Computed values

Formula  Case  Method  Remark  Result
180° wall with an (010) wall plane in the polar o-phase (Pca2_1) of Hf0.5Zr0.5O2  with the tetragonal pattern reversed and the polar layers shifted by half a cell, cations ordered in planes that alternate along c, at -1% biaxial strain across the polar axis  LDA on r²SCAN+rVV10 geometries  not checked against measurements  E_DW 262 mJ/m²; E_b for whole-wall migration by one step, oxygen staying within its cation tetrahedron 447.3 mJ/m²
180° wall with an (010) wall plane in the polar o-phase (Pca2_1) of HfO2  tetragonal pattern unchanged across the wall, polar layers staggered by half a cell, nonpolar axes a and b strained by +3% and 0%, respectively  DFT (r2SCAN)  not checked against measurements  E_DW 231.3 mJ/m²; E_b for whole-wall migration by one step, oxygen staying within its cation tetrahedron 43.7 mJ/m²; change in polarization across the wall, with oxygen staying in its cation tetrahedron 87.3 μC/cm2